Within GGA-PBEsol, Ni_{Co} (next to 6 Co, 1 Ge and 6 Si) in rhombohedral Co4GeSi3 (No. 146) (1 out of 16) is found to have a substitution energy of 0.1 eV. Within GGA-PBEsol, C_{N} (next to 1 Al and 3 Ga) in trigonal AlGaN2 (No. 156) (1 out of 18) is found to have a substitution energy of 4.2 eV. Within LDA, Cl_{Te} (next to 1 Cd and 3 Mg) in monoclinic ZnCd3MgTe5 (No. 8) (1 out of 15) (remark: doubtful: it includes the strain energy of another functional's geometry) is found to have a substitution energy of 0.0 eV. Mo_{Ta} in trigonal NbTaC2 (No. 156) (1 out of 9) was studied in r²SCAN (remark: doubtful: it includes the strain energy of another functional's geometry), where its substitution energy equals 0.2 eV. Mg_{Ga} (site 1 of 4) in rhombohedral Ga4InAs5 (No. 160) (1 out of 16) was studied in LDA (remark: doubtful: it includes the strain energy of another functional's geometry), where its substitution energy equals 0.2 eV. Within PET-OMAD-S (machine-learned potential), Ba_{K} (19-fold site) in orthorhombic Ag8K2Te3Se3 (No. 25) (1 out of 4) is found to have a substitution energy of -2.1 eV. Within GGA-PBE, Sb_{Sn} (next to 6 Se) in trigonal Sn2SSe3 (No. 156) (1 out of 8) (remark: doubtful: it includes the strain energy of another functional's geometry) is found to have a substitution energy of 0.6 eV. Within PET-OMat-S (machine-learned potential), Al_{Hg} (next to 1 Se and 5 Te) in monoclinic HgSnSeTe (No. 6) (biaxial ε∥ = -1.6% on (100) ≡ {100}_tet, doping level 1/8) (remark: doubtful: it includes the strain energy of another functional's geometry) is found to have a substitution energy of -0.8 eV. Al_{Si} (site 3 of 5) in monoclinic SnSi5C6 (No. 8) (1 out of 10) was studied in MACE-MPA-0+D3(BJ) (machine-learned potential), where its substitution energy equals 0.5 eV. Fe_{Ni} (site 5 of 5) in monoclinic Ni5Pt3Si8 (No. 6) (1 out of 10) was studied in LDA (remark: doubtful: it includes the strain energy of another functional's geometry), where its substitution energy equals -0.3 eV. Within SevenNet-0 (machine-learned potential), Br_{S} (site 3 of 3) in triclinic Pb3S2Se (No. 2) (1 out of 12) is found to have a substitution energy of -0.7 eV. P_{C} in monoclinic Ti5C2N3 (No. 12) (1 out of 6) was studied in r²SCAN, where its substitution energy equals 2.1 eV. C_{N} in rock-salt HfN (No. 225) (1 out of 16) was studied in LDA (remark: doubtful: it includes the strain energy of another functional's geometry), where its substitution energy equals 1.9 eV. Nb_{Hf} in trigonal WHfCN (No. 156) (1 out of 9) was studied in r²SCAN, where its substitution energy equals 0.1 eV. Within r²SCAN+D3(BJ)-ATM, Br_{S} in trigonal Ga4TeSSe2 (No. 156) (1 out of 4) (remark: doubtful: it includes the strain energy of another functional's geometry) is found to have a substitution energy of 1.2 eV. Bi_{Ti} in tetragonal HfTiCN (No. 119) (1 out of 8) was studied in AM05 (remark: doubtful: it includes the strain energy of another functional's geometry), where its substitution energy equals 7.4 eV. Ti_{Al} in trigonal AlGaAsSb (No. 156) (1 out of 9) was studied in SevenNet-l3i5 (machine-learned potential), where its substitution energy equals 0.3 eV. Sn substituting for Ga (site 2 of 3) in InGaN2 (Cm) (1 in 9) was studied in GGA-PBE (remark: doubtful: it includes the strain energy of another functional's geometry), where its substitution energy equals 1.4 eV. Pb_{In} (site 1 of 2) in trigonal GaInP2 (No. 156) (1 out of 8) was studied in GGA-PBEsol (remark: doubtful), where its substitution energy equals 1.4 eV. Within PET-OMAD-S (machine-learned potential), Si_{Al} (site 2 of 3) in hexagonal Al5Mo (No. 182) (1 out of 30) is found to have a substitution energy of 0.3 eV. Ti_{In} (site 1 of 2) in monoclinic AlGa2In2P5 (No. 8) (1 out of 6) was studied in GGA-PBE (remark: doubtful: it includes the strain energy of another functional's geometry), where its substitution energy equals -0.3 eV. Within MACE-MPA-0 (machine-learned potential), Pb_{Sb} in rhombohedral Li3SbS3 (No. 148) (1 out of 4) is found to have a substitution energy of -0.2 eV. Cu_{Ir} in orthorhombic Ir2CoPdSi8 (No. 65) (1 out of 4) was studied in PW91 (remark: doubtful: it includes the strain energy of another functional's geometry), where its substitution energy equals 2.1 eV. Within GGA-PBEsol, P substituting for S (next to 5 Pb and 1 Sn) in Pb5SnS3Se3 (P1) (1 in 6) (remark: doubtful) is found to have a substitution energy of 1.4 eV. Lu_{Hf} (6-fold site) in trigonal Hf2S2SeTe (No. 156) (1 out of 8) was studied in r²SCAN (remark: doubtful: it includes the strain energy of another functional's geometry), where its substitution energy equals -0.2 eV. N substituting for S (next to 3 W) in WMoS4 (P-6m2) (1 in 16) was studied in r²SCAN+rVV10 (remark: doubtful: it includes the strain energy of another functional's geometry), where its substitution energy equals 1.6 eV. Within r²SCAN+D3(BJ), Cd_{Al} (next to 4 P) in orthorhombic Al2In2P3As (No. 25) (1 out of 8) (remark: doubtful: it includes the strain energy of another functional's geometry) is found to have a substitution energy of 1.8 eV. Si_{N} (next to 3 Ga and 1 Sc) in hexagonal ScGa2N3 (No. 186) (1 out of 24) was studied in r²SCAN, where its substitution energy equals 4.4 eV. Pb_{Ti} in cubic TiH2 (1 out of 8) was studied in GGA-PBEsol, where its substitution energy equals 4.9 eV. Within LDA, Ga substituting for Si (next to 2 C) in Si4C3Ge (Pmm2) (1 in 16) (remark: doubtful: it includes the strain energy of another functional's geometry) is found to have a substitution energy of -0.5 eV. Br_{S} (site 1 of 2) in monoclinic WSeS (No. 12) (1 out of 8) was studied in LDA (remark: doubtful: it includes the strain energy of another functional's geometry), where its substitution energy equals 1.8 eV. N_{C} in rock-salt ZrC (No. 225) (1 out of 16) was studied in GGA-PBEsol, where its substitution energy equals -2.4 eV.